{"formula": "C2H7ClN4O5", "sg": "P21/c, #14", "case": "pressurized to 4 GPa", "xc": "HSE06+D3(BJ)", "computed energy gap [eV]": 6.52}
{"formula": "Rh2I5Br", "sg": "Cm, #8", "xc": "rVV10", "computed energy gap [eV]": 0.73}